Calculated properties

MgHg2S3 (Cc), +3.6% uniaxial strain along [010] by HSE => lowest zone-centre optic mode frequency (negative when imaginary) 27.15 cm⁻¹
IrZr5 (Cmmm) by GGA-PBEsol => lowest zone-centre optic mode frequency (negative when imaginary) 100.8 cm⁻¹
CoIr8Ru (P4/m) by vdW-DF-cx (remark: doubtful: it includes the strain energy of another functional's geometry) => ΔE_mix vs. I4/m Ir4Co and I4/m Ir4Ru 4.144 meV/atom
CsSbZn (F-43m) by r²SCAN => V/N 35.3 Å³ per atom
TiPt2S2Se4 (P3m1) by r²SCAN+rVV10 => lowest zone-centre optic mode frequency (negative when imaginary) 26.23 cm⁻¹
Ag2I6Te (R-3) by HSE06+D3 => calculated electronic band gap 2.33 eV
Al2GaInN4 (Amm2), -1.5% biaxial strain parallel to (001) by MACE-MPA-0 (machine-learned potential) => energy relative to the unstrained structure 3.845 meV/atom, mean in-plane stress (negative in compression) -3.421 GPa
C3Hf2Ta (P-3m1) by HSE => B0 282 GPa
Ti6PtPd (Pm-3) by HSE => D(E) averaged from about 0.2 eV below to about 0.2 eV above EF 0.800 states/eV per atom
antiperovskite AsMg3N (Pm-3m) by SevenNet-l3i5 (machine-learned potential) => V/N 15.3 Å³ per atom
Zn7Zr (Fm-3m) by HSEsol => lowest zone-centre optic mode frequency (negative when imaginary) 28.85 cm⁻¹
LaRhAl5 (P4/mmm) by r²SCAN => electron-phonon resistivity at 300 K 12.8 μΩ·cm
AgMgSr2 (Amm2) by GGA-PBEsol => D(E) averaged from about 0.2 eV below to about 0.2 eV above EF 0.723 states/eV per atom, average vF 4.201 10⁵ m/s, GH 9.22 GPa, Young's modulus E in the Hill approximation 24.52 GPa, Voigt-Reuss-Hill Poisson ratio ν_VRH 0.330, polycrystalline longitudinal elastic wave velocity vl 3.103 km s⁻¹
BaLaTe2 (R-3m) by MACE-MPA-0 (machine-learned potential) => elastic stiffness constant C44 37.91 GPa, Voigt-Reuss-Hill Poisson ratio ν_VRH 0.270, polycrystalline longitudinal elastic wave velocity vl 3.541 km s⁻¹, shear sound speed (polycrystalline) 1.989 km s⁻¹, Debye characteristic temperature from elastic data 195.8 K
RuO2 (Pa-3) by r²SCAN (remark: without LO-TO splitting) => maximum zone-center phonon frequency (no LO-TO splitting) 616 cm⁻¹; vs observed: RuO2 (rutile, P42/mnm): highest zone-centre phonon 716 cm⁻¹ (single crystal, B2g, highest of Raman-active modes only, Raman scattering)
AlIrRhZn (F-43m) by DFT-LDA => formation enthalpy -0.74 eV atom⁻¹
Na2LaScSeS3 (Pm) by r²SCAN => lowest zone-centre optic mode frequency (negative when imaginary) 66.77 cm⁻¹, relative permittivity εr (electronic contribution, averaged over directions) 5.311, mean long-wavelength refractive index 2.305
AcK2LaSe4 (P2/m) by SOGGA => formation enthalpy -1.73 eV atom⁻¹
boron monoselenide (P-3m1) by PBEsol+D3(BJ) (remark: without LO-TO splitting) => maximum zone-center phonon frequency (no LO-TO splitting) 1046 cm⁻¹
S4Se2VZr2 (C2/m) by rVV10 (remark: doubtful: the cell and its end members may not have kept one structure) => ΔE_mix vs. P-31m VZr2S6 and P-31m VZr2Se6 1.262 meV/atom
Ti4Bi2Sb5As (Amm2), +2.4% biaxial strain in the (010) plane by GGA-PBEsol => lowest zone-centre optic mode frequency (negative when imaginary) 62.40 cm⁻¹
Mg4Sn3GeP8 (P1) by GGA-PBEsol => shear sound speed (polycrystalline) 2.800 km s⁻¹, Debye characteristic temperature from elastic data 322.9 K
MoSi (P213) by r²SCAN => V/N 14.3 Å³ per atom
Ba3Sn2O7 (Cmmm) by r²SCAN => static k value 21.2